| crystal | symmetry | theory | V/N [Å^3/atom] |
|---|---|---|---|
| tetragonal Bi4CdMg5 | P-4m2, no. 115 | DFT-r2SCAN | 32 |